* interstitial O near the monoclinic HfO₂(001)/amorphous SiO₂ interface, 5.1 Å into the monoclinic HfO2 from interface 2, bonded to 3 Hf + 1 O at charge +2, bonded to 3 Hf at charge -2: hybrid DFT (HSE06) (remark: one site in one model; a metastable level; not converged with the cell's size; this method missed its lab check) (+2/+1) charge transition level above the VBM of monoclinic HfO₂ 1.28 eV, ε(+2/+1) below the conduction band minimum of monoclinic HfO₂ 4.40 eV, Et − Ev (+2/+1), a-SiO₂ 1.85 eV, (+2/+1) charge transition level below the CBM of amorphous SiO₂ 5.63 eV